Simulation summary

Cu [Fm-3m], Co-C pair (Co on Cu's site and interstitial C), 108-site supercell, 3.11 Å apart, sharing 3 host neighbours, C beside 6 Cu
functional: DFT (r2SCAN)
remark: a lower filling of the d orbitals may be missing
μ(Co): 1.89 μ_B
μ(C): 0.01 μ_B

Pt [Fm-3m], cobalt as a solute on the (111) face, unreconstructed vicinal (332) surface, close-packed B-type steps (triangular microfacet), terrace width 12.8 Å, Co adatom in an fcc hollow site on the terrace, one per 8.3 Å of step length
functional: DFT-PBEsol
μ(Co): 2.1 μ_B